First-principles data

[HSE06] In2Ga2P3As(010) surface (Cm, no. 8), film 6.0 angstroms in thickness: electron affinity (EA) = 4.15 eV
[HSE06] scheelite-type cesium pertechnetate(001) surface (I41/a, no. 88), film 7.0 angstroms in thickness: electron affinity (EA) = 3.04 eV
[SCAN] germanium phosphide, arsenic-on-phosphorus substitution in a sheet, 1 out of 18: electron affinity (EA) = 4.41 eV
[HSE06+D3(BJ)] Na2ZrCl6 (R-3), sheet, 1 layer: electron affinity (EA) = 3.94 eV